Computed values

cubic Ca3CdSe4 in Pm-3m was studied in r2SCAN+rVV10, where its bulk modulus B0 equals 57 GPa.